Computed values

TiNbV₂Pd₁₂ (space group I4/mmm) / DFT-PBEsol / computed energy band gap: 0.0 eV
LaZnGa (space group C2/m) / hybrid DFT (HSE06) / computed energy band gap: 0.0 eV
Sn₂Ge₅Se₃Te₄ (space group Cm), +2% biaxial strain in the (100) plane / GW (G0W0 from r2SCAN) / computed energy band gap: 0.2 eV
Ga7P3As3Sb (space group Imm2), on the lattice of In7P3As3Sb / DFT (r2SCAN) / computed energy band gap: 0.0 eV
C₆H₆IP (space group P2₁/m) / HSE03 / computed energy band gap: 3.4 eV
ScCuP₂Se₆ (space group P-31c) / r2SCAN+D3(BJ) / computed energy band gap: 0.9 eV
CrB-type zirconium monosilicide / hybrid DFT (HSE06) / computed energy band gap: 0.0 eV; vs experimental value: ZrSi (B27, Pnma): band gap = 0 eV (metallic, no gap)
C₃₄H₂₈N₄ (space group C2/m), at 6 GPa / BEEF-vdW / computed energy band gap: 0.9 eV
In₃GaSe₃S (space group Cm), -1% biaxial strain in the (100) plane / v2-sregTM / computed energy band gap: 1.2 eV
Al₈PAs₄Sb₃ (space group R3m) / WC / computed energy band gap: 0.4 eV
CaWSe₄ (space group P2/c) / r2SCAN0 / computed energy band gap: 1.4 eV
TaNbPt (space group Fmmm) / hybrid DFT (HSE06) / computed energy band gap: 0.0 eV
WZr₂Se₃Te₃ (space group Cm), at 4 GPa / optB88-vdW / computed energy band gap: 0.0 eV
Rh₅Zn₄Al (space group P4/mmm) / HSE12+SOC / computed energy band gap: 0.0 eV
ZnCdHg₄S₂Se₄ (space group Cm) / hybrid DFT (HSE06) / computed energy band gap: 0.7 eV
TiMnTe₄ (space group P-3m1), +3% biaxial strain in the (0001) plane, other dimensions held / hybrid DFT (HSE06) / computed energy band gap: 0.0 eV
In₂Ga₃As₅ (space group Imm2), +3% biaxial strain in the (001) plane, other dimensions held / DFT-PBEsol / computed energy band gap: 0.0 eV; vs experimental value: Ga0.6In0.4As (alloy, F-43m): band gap = 0.9 eV (polycrystal, direct, n-type, extrapolated to 0 K, optical absorption)
LiH3O2 (space group C2/m), -0.75% biaxial strain in the (001) plane / DFT (LDA) / computed energy band gap: 4.9 eV
C₅H₄N₂O₂ (space group P2₁/m), -2% uniaxial strain along [010] / optB88-vdW / computed energy band gap: 2.8 eV
Co₄Pd₃Ni₃ (space group P3m1) / rVV10 / computed energy band gap: 0.0 eV
Rb₂SrSn₂S₄ (space group C2/m), +1% biaxial strain in the (001) plane / WC / computed energy band gap: 0.8 eV
ScPtAuCu (space group Pmmm) / hybrid DFT (HSE06) / computed energy band gap: 0.0 eV
Ti₆IrBi (space group Pm-3), at 6 GPa / hybrid DFT (HSE06) / computed energy band gap: 0.0 eV
NaAuS₂ (space group Cmcm) / PBE0 / computed energy band gap: 2.1 eV